DFT results

[HSE06] AsBr3Sb2Sr6 (C2/m, no. 12) (remark: doubtful: it includes the strain energy of another functional's geometry): energy of mixing from Sr2SbBr and Sr2AsBr in the R-3m structure = 2.678 meV/atom